DFT results

Crystal & Symmetry & Case & Method & Remark & Result \\
\hline
initially clean asymmetric-dimer Ge(100)-p(2×2) with O added to a coverage of 0.8 × 10¹⁴ atoms/cm² & - & recoil ejection of Ge from the surface, Ge kicked along the outward surface normal, bonded to the surface by 2 Ge-Ge and 1 Ge-O bonds, 0.07 Å beneath the topmost atom, 1.28 nm² supercell, T = 0 K & RPBE on r2SCAN geometries & the same calculation in r2SCAN missed its lab check on differences between elements' cohesive energies & unrelaxed removal energy of neutral Ge (all atoms fixed) 4.83 eV \\
Ti$_{3}$AlC(001)–amorphous HfO$_{2}$–Ti$_{3}$AlC(001) junction & - & interstitial O (1.2 Å outside the electrode's outer plane; nearest its centre are O at 0.0 Å, Al at 1.8 Å and Hf at 2.0 Å) in a stack & PBEsol on r2SCAN geometries & atoms' shifts narrowly missed their lab check; one small model of the interface; includes a wider rearrangement of the stack; the stack's own moments are left out & defect-induced initial-state ΔE$_{B}$(O 1s) for one atom at a distance of 3.7 Å from the defect center 0.22 eV; defect-induced Ti 2p XPS binding energy shift in the initial-state approximation, averaged over 2 atoms located 3.8 Å from the center of the defect -0.04 eV; defect-induced initial-state ΔE$_{B}$(O 1s) for one atom at a distance of 3.9 Å from the defect center 0.46 eV \\
C-type lanthanum oxide & - & $\mathrm{Si_{O}}$ & HSE06 & r2SCAN misplaces the host's 4f levels; the host's gap may be too narrow & (0/2-) CTL above the VBM 4.38 eV; (0/2-) CTL below the CBM 0.57 eV \\
Sc,W-codoped polar orthorhombic ZrO$_{2}$ (Pca2₁) with 6.25% Sc and 3.12% W on the cation sites & - & cell relaxed to zero stress, single Zr$_{29}$Sc$_{2}$WO$_{64}$ SQS, all units switched together through Pbcm, oxygen penetrating the cation planes & r2SCAN+rVV10 & - & cell volume per cation at the saddle point 32.89 Å^3; calculated band gap (at the transition state) 2.94 eV \\
monoclinic zirconia & - & nearest-neighbor $\mathrm{Cl_{O}}$–$\mathrm{Mg_{Zr}}$ pair, charge 0, spin 1/2, on the O site with 3 Zr at a mean 2.09 Å, about C1 symmetry, nucleus: Zr with 7 O at 2.09 to 2.21 Å and 1 Cl at 3.26 Å, 2.14 Å from the atom with the most spin & PBEsol on HSE06 geometries & this charge is never the stable one & C$_{Q}$(⁹¹Zr) -33.1 MHz; Voronoi spin population of the atom -0.011 electrons \\
substitutional Mn on the Ni site at the Σ7(321)[-111] symmetric tilt grain boundary in CsCl-type NiAl & - & solute concentration per unit boundary area: 3.26 nm⁻² & r²SCAN & - & closest Mn-Al approach 2.49 Å; closest Mn-Ni approach 2.58 Å; Mn solute Bader net charge -0.27 e; solute-induced expansion normal to the boundary (relative to the clean boundary) 0.10 Å; local magnetic moment on the Mn solute 3.47 μ_B \\
Al/Cu-terminated η2-CuAl(001) slab (axes b < c < a) with adsorbed AlCl & - & supercell area of 1.23 nm² & optB88-vdW//rev-vdW-DF2 & not checked against measurements; at best metastable in rev-vdW-DF2 & average E$_{ads}$ at 9.7 adsorbates/nm², negative for exothermic adsorption -1.84 eV \\
hafnium silicate (HfSiO$_{4}$) & I4$_{1}$/amd & nearest-neighbor $\mathrm{La_{Hf}}$–$\mathrm{v_{O}}$ pair, charge -2, spin 1/2, about Cs symmetry, nucleus: Hf with 8 O at 2.09 to 2.35 Å, 3.54 Å from the atom with the most spin & HSE06 & - & Voronoi spin population of the atom 0.001 electrons \\
amorphous ternary oxide containing indium and zinc in a mole ratio of 5 to 1 & - & O atom (bonded to 4 In at 2.15 to 2.34 Å), quenched, defect-free, sample ID 4 & LAK on r2SCAN geometries & such values missed their lab check; a learned potential made the glass & oxygen-17 quadrupolar coupling C_Q 1.70 MHz \\
vanadium aluminum carbide (V$_{2}$AlC) & P6$_{3}$/mmc & vacancy-assisted Pt migration, Al-site substitutional–vacancy pair, vacancy also on the Al site & RPBE on r2SCAN geometries & not checked against measurements & binding energy of the solute–vacancy pair (positive values mean binding) -0.02 eV \\
La interstitial in a-NbN & - & relaxed from the largest voids, site-averaged & r²SCAN & this method missed its lab check; a learned potential made the glass; other atoms move most in some hops; an estimate, as the glass settled further at some sites; single hops understate the barrier to diffusion & solution energy at the easiest hop's saddle against bulk La 1.79 eV \\
freestanding monolayer h-BN & - & one impact of a neutral 35 eV Ar atom, incident along the normal, aimed at a point 0.1 Å from the highest B atom, on a line that passes 0.10 Å from B at the top and 1.38 Å from N at the top, slab at 0 K, at the moment of the greatest force on the projectile & r2SCAN molecular dynamics & one trajectory, not a mean & F$_{net}$ on the projectile 47.1 eV/Å; projectile distance to the closest boron atom 1.31 Å; projectile depth below the topmost host atom (negative if above) -1.06 Å; kinetic energy carried by the projectile 10.71 eV \\